| Compound | Case | Method | Remark | Arrhenius activation energy of the reaction from the adsorbed state (250 °C) [eV] | Log10 of the rate constant of the reaction from the adsorbed state in s⁻¹ (250 °C) | Log10 of the reverse rate constant in s⁻¹ (250 °C) | Log10 of the reaction probability per collision (250 °C) |
|---|---|---|---|---|---|---|---|
| a-HfO$_{2}$ slab with 6.7 surface OH per nm² | reaction O-H* + Hf(NMe2)4 → O-Hf(NMe2)3* + HNMe2 (Hf(NMe2)4 = tetrakis(dimethylamido)hafnium) at a full inhibitor layer of dichlorodimethylsilane (bound by SiMe2Cl2 + H* → SiC2H6Cl* + HCl; 3.3 per nm²), less one molecule per cell,, surface cell area 1.19 nm², p = 10 Pa | transition-state theory on rev-vdW-DF2//r²SCAN+rVV10 | not checked against measurements; one patch of a glass that a learned potential made; the top may be a constrained point on the way into the layer; with estimated vibrations | 0.49 | 4.0 | 7.5 | -10.4 |